Simulation summary

r2SCAN+rVV10 with HSE06 band edges predicts that interstitial iron in gamma-indium(II) selenide (with the pure elements as reservoirs) (remark: a lower state may be missing; not checked against measurements) has an energy of defect formation with the Fermi level at the gap centre of 1.85 eV and a lowest-formation-energy charge state at midgap of 1 e.
hybrid DFT (HSE06) predicts that Y on Mg's site in MgZn3Se4 (P-43m) (an ordered alloy, with the pure elements as reservoirs) (remark: a hybrid suits this metal reservoir poorly; not checked against measurements) has an energy of defect formation with the Fermi level at the gap centre of -0.93 eV, a lowest-formation-energy charge state at midgap of 1 e and a formation energy (charge +1, Fermi level at VBM) of -2.25 eV.
r2SCAN with HSE06 band edges gives interstitial aluminum in bixbyite lanthanum sesquioxide (with the pure elements as reservoirs) (remark: a lower state may be missing; not checked against measurements) an energy of defect formation with the Fermi level at the gap centre of -2.33 eV and a lowest-formation-energy charge state at midgap of 3 e.
r2SCAN with HSE06 band edges gives Ag on Ce's site in ceria (CeO2) (Fm-3m) (with the pure elements as reservoirs) (remark: not checked against measurements) an energy of defect formation with the Fermi level at the gap centre of 12.85 eV and a lowest-formation-energy charge state at midgap of -1 e.
rev-vdW-DF2 with HSE06 band edges predicts that interstitial fluorine in Al2SbAs (P-4m2, tetragonal) (an ordered alloy, with the pure elements as reservoirs) (remark: a lower state may be missing; not checked against measurements) has an energy of defect formation with the Fermi level at the gap centre of -3.30 eV and a lowest-formation-energy charge state at midgap of -1 e.
rev-vdW-DF2 with HSE06 band edges predicts that interstitial boron in BiSbTe3 (P2/m, monoclinic) (an ordered alloy, with the pure elements as reservoirs) (remark: an unsure finite-size correction; a lower state may be missing; not checked against measurements) has an energy of defect formation with the Fermi level at the gap centre of 2.26 eV and a lowest-formation-energy charge state at midgap of 1 e.
r2SCAN+rVV10 with HSE06 band edges gives gallium-site rhodium in GaAlSb2 (P-4m2, tetragonal) (an ordered alloy, with the pure elements as reservoirs) (remark: a lower state may be missing; not checked against measurements) an energy of defect formation with the Fermi level at the gap centre of 1.70 eV and a lowest-formation-energy charge state at midgap of 0.00 e.
r2SCAN with HSE06 band edges gives Au on Zn's site in MgZn7Se8 (F-43m) (an ordered alloy, on the 4b site with 4 Se neighbours at a mean 2.47 Å, with the pure elements as reservoirs) (remark: not checked against measurements) an energy of defect formation with the Fermi level at the gap centre of 2.41 eV and a lowest-formation-energy charge state at midgap of -1 e.
r2SCAN with HSE06 band edges predicts that Ca on In's site in wurtzite InN (P63mc) (with the pure elements as reservoirs) (remark: an unsure finite-size correction; not checked against measurements) has an energy of defect formation with the Fermi level at the gap centre of 0.15 eV and a lowest-formation-energy charge state at midgap of -1 e.
rev-vdW-DF2 with HSE06 band edges predicts that Ba on Al's site in luzonite Ga3AlAs4 (P-43m) (an ordered alloy, with the pure elements as reservoirs) (remark: not converged with the cell's size; not checked against measurements) has an energy of defect formation with the Fermi level at the gap centre of 1.92 eV and a lowest-formation-energy charge state at midgap of -1 e.
rev-vdW-DF2 with HSE06 band edges gives Cd on Zr's site in PbZrO3 (Pbam) (with the pure elements as reservoirs) (remark: not checked against measurements) an energy of defect formation with the Fermi level at the gap centre of 7.08 eV and a lowest-formation-energy charge state at midgap of -2 e.
hybrid DFT (HSE06) gives indium-site niobium in InAl3As4 (P-43m, cubic) (an ordered alloy, with the pure elements as reservoirs) (remark: a hybrid suits this metal reservoir poorly; not checked against measurements) an energy of defect formation with the Fermi level at the gap centre of 1.52 eV, a lowest-formation-energy charge state at midgap of 0.00 e, a formation energy (charge +2, Fermi level at VBM) of 0.82 eV, a formation energy (charge +1, Fermi level at VBM) of 0.91 eV, a formation energy (charge 0, Fermi level at VBM) of 1.52 eV and a formation energy (charge -1, Fermi level at VBM) of 3.62 eV.
r2SCAN with HSE06 band edges gives barium-site cadmium in tetragonal barium metatitanate (with the pure elements as reservoirs) (remark: the perfect host is probably unstable at 0 K; not checked against measurements) an energy of defect formation with the Fermi level at the gap centre of 5.14 eV and a lowest-formation-energy charge state at midgap of 0.00 e.
hybrid DFT (HSE06) predicts that silicon-site calcium in silicon carbodiimide nitride (Aea2, orthorhombic) (with the pure elements as reservoirs) (remark: not checked against measurements) has an energy of defect formation with the Fermi level at the gap centre of 2.21 eV, a lowest-formation-energy charge state at midgap of -2 e, a formation energy (charge +4, Fermi level at VBM) of 2.37 eV, a formation energy (charge +1, Fermi level at VBM) of 4.03 eV, a formation energy (charge 0, Fermi level at VBM) of 5.07 eV and a formation energy (charge -1, Fermi level at VBM) of 6.32 eV.
hybrid DFT (HSE06) gives Te on P's site in Ga3AlP4 (P-43m) (an ordered alloy, with the pure elements as reservoirs) (remark: not checked against measurements) an energy of defect formation with the Fermi level at the gap centre of 0.81 eV, a lowest-formation-energy charge state at midgap of 1 e and a formation energy (charge +1, Fermi level at VBM) of -0.34 eV.
r2SCAN with HSE06 band edges gives interstitial boron in InAl3P4 (P-43m, cubic) (an ordered alloy, with the pure elements as reservoirs) (remark: a lower state may be missing; not checked against measurements) an energy of defect formation with the Fermi level at the gap centre of 3.45 eV and a lowest-formation-energy charge state at midgap of 1 e.
hybrid DFT (HSE06) predicts that interstitial tungsten in cristobalite-like germanium(IV) selenide (I-42d, tetragonal) (with the pure elements as reservoirs) (remark: a lower state may be missing; a hybrid suits this metal reservoir poorly; not checked against measurements) has an energy of defect formation with the Fermi level at the gap centre of 2.97 eV, a lowest-formation-energy charge state at midgap of 1 e, a formation energy (charge +3, Fermi level at VBM) of 0.05 eV, a formation energy (charge +2, Fermi level at VBM) of 0.58 eV, a formation energy (charge +1, Fermi level at VBM) of 1.74 eV and a formation energy (charge 0, Fermi level at VBM) of 3.23 eV.
rev-vdW-DF2 with HSE06 band edges predicts that arsenic-site silicon in Al8SbAs7 (F-43m, cubic) (an ordered alloy, on the 4b site with 4 Al neighbours at a mean 2.48 Å, with the pure elements as reservoirs) (remark: not checked against measurements) has an energy of defect formation with the Fermi level at the gap centre of 1.68 eV and a lowest-formation-energy charge state at midgap of -1 e.
hybrid DFT (HSE06) gives boron-site gold in zinc blende boron monophosphide (F-43m, cubic) (with the pure elements as reservoirs) (remark: not checked against measurements) an energy of defect formation with the Fermi level at the gap centre of 5.24 eV, a lowest-formation-energy charge state at midgap of 0.00 e, a formation energy (charge +2, Fermi level at VBM) of 4.69 eV, a formation energy (charge +1, Fermi level at VBM) of 4.70 eV, a formation energy (charge 0, Fermi level at VBM) of 5.24 eV and a formation energy (charge -1, Fermi level at VBM) of 6.39 eV.
rev-vdW-DF2 with HSE06 band edges predicts that cadmium-site nickel in wurtzite cadmium(II) selenide (P63mc, hexagonal) (with the pure elements as reservoirs) (remark: not checked against measurements) has an energy of defect formation with the Fermi level at the gap centre of 1.58 eV and a lowest-formation-energy charge state at midgap of 0.00 e.
rev-vdW-DF2 with HSE06 band edges predicts that interstitial phosphorus in Bi3SbTe6 (R-3m, rhombohedral) (an ordered alloy, with the pure elements as reservoirs) (remark: a lower state may be missing; not checked against measurements) has an energy of defect formation with the Fermi level at the gap centre of 1.94 eV and a lowest-formation-energy charge state at midgap of 1 e.
r2SCAN with HSE06 band edges predicts that Pb on Al's site in ScAl7N8 (Cm) (an ordered alloy, on the 2a site with 4 N neighbours at a mean 1.91 Å, with the pure elements as reservoirs) (remark: not converged with the cell's size; not checked against measurements) has an energy of defect formation with the Fermi level at the gap centre of 6.04 eV and a lowest-formation-energy charge state at midgap of 1 e.
hybrid DFT (HSE06) gives Si on Pb's site in rock-salt PbSe (Fm-3m) (with the pure elements as reservoirs) (remark: not checked against measurements) an energy of defect formation with the Fermi level at the gap centre of 1.39 eV, a lowest-formation-energy charge state at midgap of 2 e, a formation energy (charge +2, Fermi level at VBM) of 0.67 eV and a formation energy (charge 0, Fermi level at VBM) of 1.69 eV.
hybrid DFT (HSE06) gives antimony-site boron in Al4Sb3As (P-43m, cubic) (an ordered alloy, with the pure elements as reservoirs) (remark: not checked against measurements) an energy of defect formation with the Fermi level at the gap centre of 2.49 eV, a lowest-formation-energy charge state at midgap of -2 e and a formation energy (charge -2, Fermi level at VBM) of 3.91 eV.